Computed values

formula  symmetry  system  functional  result
Bi$_2$(SO$_4$)$_3$  C2/c, #15  -  HSE06  electronic part of the relative permittivity (ε$_{el}$) 3.09; optical index n 1.76; optical anisotropy Δn 0.073; R (below E$_g$) 0.076; electronic polarizability 23.8 Å³ per formula unit
Fe$_2$(HPO$_3$)F$_2$  Pnma, #62  -  r2SCAN+U and HSE06  low-frequency dielectric constant 7
Cu$_2$HgGeSe$_3$S  Cm, #8  for T = 300 K  r2SCAN  intragranular κ$_{lat}$ along the a axis (grain size 100 nm) 1.0 W/mK; intragranular κ$_{lat}$ along the b axis (grain size 100 nm) 1.0 W/mK; lattice contribution to the thermal conductivity along c within one grain of size 100 nm 0.89 W/mK
rutile-type RhO$_2$  -  -  r2SCAN  axial strain ε$_a$ (%) at a volume strain of 1% 0.40; per cent change in c-axis length for a unit-cell volume change of 1 per cent 0.20